Simulation summary

Within DFT (r2SCAN), Y₂RhIrZn (space group Imm2) is found to have a magnitude of e²qQ/h at the Zn site of 30.6 MHz and a highest nuclear quadrupole resonance frequency of zinc of 8.87 MHz.
Within DFT (r2SCAN), Mg₂ZnAs₂ (space group Ibam) is found to have a magnitude of e²qQ/h at the Zn site of 3.96 MHz, a highest nuclear quadrupole resonance frequency of zinc of 1.12 MHz, a principal EFG component Vzz at the As site of 8.77 ×10²¹ V/m², an EFG asymmetry parameter η at the As site of 0.75, a magnitude of e²qQ/h at the As site of 66.0 MHz and a highest nuclear quadrupole resonance frequency of arsenic of 35.9 MHz.